## Pt₆RhTi₂ [C2/m]
r²SCAN results
E_form: -0.8 eV per atom

## CeNa₂S₄Ti [P2/m]
r²SCAN results
E_form: -1.8 eV per atom

## FeGa₃Y [Pm3̄m]
r²SCAN results
E_form: -0.4 eV per atom

## Cl₇CrCs₃ [P2₁/c]
r2SCAN+U+rVV10 results
E_form: -1.8 eV per atom